DFT results

Calculations on Ba2 Cu3 O5 (#65) with r2SCAN yield an effective mass of electrons of 4.00 m_e.

With r²SCAN+U shifted to the HSE06 gap, we obtain for Nb1 O6 Ta1 V1 (#163) a RI at 589 nm (polarization ⊥ c) of 2.57 and a refractive index n in the crystallographic c direction at λ = 589 nm of 2.92.

With r2SCAN, we obtain for As2 Ge1 S3 Y6 (#12) a bulk modulus B0 of 84 GPa.

Calculations on Ag1 Al3 Ge2 Sr3 (#189) with r2SCAN yield a formation energy from the elements of -0.44 eV/atom.

Calculations on ordered Na1.5Li0.5RuO3 (#12) with HSE06 yield a calculated energy gap of 2.11 eV.

With r²SCAN+rVV10, we obtain for As2 Ba2 Cu1 Li1 (#187) a splitting of the top two valence bands of 0.00 eV.

With r²SCAN+rVV10, we obtain for Br8 Sn1 Tl6 (#148) an in-plane electron effective mass m*ab of 0.92 m_e and an electron effective mass along c of 0.71 m_e.

Calculations on Ag2 Pd1 Pt3 S8 (#10) with r2SCAN yield a modulus of elasticity in shear of 28.8 GPa, an elastic modulus (E) of 78.0 GPa, a Poisson ratio (ν) of 0.35, a ρ_calc of 7.11 g/cc, a bulk modulus of 88.0 GPa and a universal anisotropic index of 0.60.